First-principles data

- La₂YNi₂ [Cmmm]: r2SCAN nearest neighbours (Ni–Ni) 2.59 Å, nearest neighbours (La–Ni) 2.89 Å, nearest neighbours (Y–Ni) 2.89 Å
- MgZrPtZn [F-43m]: r2SCAN nearest neighbours (Mg–Pt) 2.82 Å, nearest neighbours (Zr–Pt) 2.82 Å, nearest neighbours (Zr–Zn) 2.82 Å
- Ca₂Pt₄ZnGe₃ [P-4m2]: r2SCAN nearest neighbours (Pt–Ge) 2.42 Å, nearest neighbours (Pt–Zn) 2.53 Å, nearest neighbours (Ca–Pt) 3.22 Å
- NaAgGa₂S₄ [I-4]: r2SCAN nearest neighbours (Ga–S) 2.28 Å, nearest neighbours (Ag–S) 2.60 Å, nearest neighbours (Na–S) 2.69 Å
- BaAuSn₂ [Cmcm]: r2SCAN nearest neighbours (Au–Sn) 2.83 Å, nearest neighbours (Ba–Sn) 3.49 Å
- CsK2VF6 [P21/c]: r²SCAN+U nearest neighbours (V–F) 1.94 Å, nearest neighbours (K–F) 2.61 Å, nearest neighbours (Cs–F) 2.79 Å
- Ti₃Fe₂In [P4/mmm]: r2SCAN nearest neighbours (Ti–Fe) 2.56 Å, nearest neighbours (Ti–In) 2.97 Å
- Ti₅PdPt₄ [P4/mmm]: r2SCAN nearest neighbours (Ti–Pt) 2.77 Å, nearest neighbours (Ti–Pd) 2.79 Å
- ordered Ba₀.₃Sr₀.₄Ca₀.₃ [Pm]: r2SCAN nearest neighbours (Sr–Ca) 3.89 Å, nearest neighbours (Ba–Sr) 4.10 Å, nearest neighbours (Ba–Ca) 4.19 Å, nearest neighbours (Ba–Ba) 4.25 Å
- RbCuNb3Cl9 [P-1]: r2SCAN nearest neighbours (Cu–Cl) 2.27 Å, nearest neighbours (Nb–Cl) 2.45 Å, nearest neighbours (Rb–Cl) 3.38 Å
- SrAg2RhF8 [P2/m]: r2SCAN nearest neighbours (Rh–F) 1.95 Å, nearest neighbours (Ag–F) 2.31 Å, nearest neighbours (Sr–F) 2.44 Å
- CaNi₉Si₂ [I4₁/amd]: r2SCAN nearest neighbours (Ni–Si) 2.31 Å, nearest neighbours (Ca–Ni) 2.99 Å
- RbTlMgCl₄ [P2₁/m]: r²SCAN+rVV10 nearest neighbours (Mg–Cl) 2.30 Å, nearest neighbours (Tl–Cl) 3.17 Å, nearest neighbours (Rb–Cl) 3.23 Å
- Zr₄AsN₃ [P6₃/mmc]: r2SCAN nearest neighbours (Zr–N) 2.28 Å, nearest neighbours (Zr–As) 2.72 Å
- C15H21BrO2 [P21]: r²SCAN+rVV10 nearest neighbours (H–O) 0.97 Å, nearest neighbours (C–H) 1.08 Å, nearest neighbours (C–C) 1.39 Å, nearest neighbours (C–Br) 1.91 Å
- MgMn4Si8O22 [P1]: r²SCAN+U nearest neighbours (Si–O) 1.59 Å, nearest neighbours (Mn–O) 1.83 Å, nearest neighbours (Mg–O) 1.91 Å